When Pd₃Si in I4/mcm is calculated with DFT-r2SCAN, the mass density is 10.09 g/cm^3, the energy relative to competing phases is 83 meV/atom, the cohesive energy of the solid is 4.77 eV atom⁻¹ and the total density of states (TDOS) at EF is 0.16 per eV per atom. Experiment gives Pd3Si (Pnma) a density of 10.118 g/cm³ (X-ray).
When MoV₂O₈ in C2/m is calculated with DFT-r2SCAN, the mass density is 3.94 g/cm^3, the energy relative to competing phases is 72 meV/atom and the cohesive energy of the solid is 5.68 eV atom⁻¹.
When RhO(OH) in P21/m (no spin) is calculated with r²SCAN+rVV10, the mass density is 6.10 g/cm^3 and the cohesive energy of the solid is 4.47 eV atom⁻¹.
We ran DFT-r2SCAN on Mn₇C in R3̄ and found that its mass density is 6.40 g/cm^3, its energy relative to competing phases is 53 meV/atom, its cohesive energy of the solid is 3.77 eV atom⁻¹ and its total density of states (TDOS) at EF is 0.80 per eV per atom.
We ran r²SCAN+rVV10 on SnTi₆Pb₅O₁₈ in Pmm2 and found that its mass density is 7.48 g/cm^3, its energy relative to competing phases is 17 meV/atom and its cohesive energy of the solid is 5.92 eV atom⁻¹.
When TcSnO₄ in I4₁md is calculated with DFT-r2SCAN, the mass density is 6.68 g/cm^3, the energy relative to competing phases is 23 meV/atom and the cohesive energy of the solid is 5.20 eV atom⁻¹.
We ran r²SCAN+rVV10 on InZn₂AgSe₄ in R3m and found that its mass density is 6.18 g/cm^3, its energy relative to competing phases is 37 meV/atom and its cohesive energy of the solid is 3.12 eV atom⁻¹.
We ran DFT-r2SCAN on PbFe₅Y₁₂ in Immm and found that its mass density is 5.55 g/cm^3, its energy relative to competing phases is 77 meV/atom, its cohesive energy of the solid is 4.25 eV atom⁻¹ and its total density of states (TDOS) at EF is 0.66 per eV per atom.